- SiC (space group P6₃/mmc, hexagonal): rSCAN (remark: doubtful: it includes the strain energy of another functional's geometry) energy relative to the Cm structure 40.42 meV/atom